Within r2SCAN+rVV10, TlPb2PuCl8 (Pmmm) is found to have a sizes of spin moments (with spin-orbit coupling, Pu) of 4.61 μB and a net spin moment (with spin-orbit coupling) of 4.85 μB per formula unit.
Within r2SCAN shifted to the HSE06 gap, Li2RaP2 (I4/mmm) is found to have a refractive index at long wavelengths of 2.83, an electronic permittivity of 7.99, a refractive index at 589 nm of 3.35, a birefringence at long wavelengths of 0.301, a birefringence at 589 nm of 0.867 and an onset of direct absorption at 1 per μm of 1.64 eV.
Within r²SCAN, Pt2CuGe (P4/mmm) is found to have a unscreened plasma energy of free electrons of 6.08 eV, a least unscreened plasma energy over polarisations of 5.04 eV, a lowest plasmon of 15.72 eV, a sunlight absorbed by an opaque piece of 43 %, a daylight through a 10 nm film of 23 % and a width of hyperbolic range of 0.00 eV.
Within r²SCAN, Ru-99 Mossbauer data on Zr6RuSe2 (P-62m) is found to have an isomer shift against Ru metal (Ru) of 0.29 mm/s, a quadrupole coupling (Ru) of 1.27 mm/s, a field gradient Vzz (Ru) of 16.3 ×10²¹ V/m² and a field gradient's asymmetry (Ru) of 0.00.